DFT results

With DD-PBE0 on HSE06 geometries, we obtain for a missing N atom in wurtzite gallium nitride (charge +2, spin 1/2, about C3v symmetry, nucleus: Ga with 3 N at 1.88 Å, 3.58 Å from the atom with the most spin) (remark: this charge is never the stable one) a ⁶⁹Ga nuclear quadrupole coupling eQV_zz/h of 92.6 MHz and a net unpaired spin inside the atomic Voronoi polyhedron of 0.116 electrons.

With ωB97M-V//ωB97X-D3(BJ), we obtain for the gas-phase dissociation Mo(C2Me2)(CO)4 → Mo(CO)4 + MeC≡CMe (C2Me2: 2-butyne) (remark: not checked against measurements) a bond dissociation energy at 0 K of 1.75 eV.